monoclinic LiUCl5 (C2/c) / r2SCAN+U / spin splitting between the valence band edges: 1.30 eV / spin splitting between the conduction band edges: 0.99 eV
triclinic CrPSe3 (P-1) / r2SCAN+rVV10 / spin splitting between the valence band edges: 0.26 eV / spin splitting between the conduction band edges: 0.41 eV